Q: What does PBEsol give for orthorhombic NbIrSi in Pnma, #62?
A: The Θ_D (elastic) is 452.5 K.

Q: What does PBEsol give for RbLaSe2 in R-3m (on the lattice of RbLaS2)?
A: The Θ_D (elastic) is 230.5 K.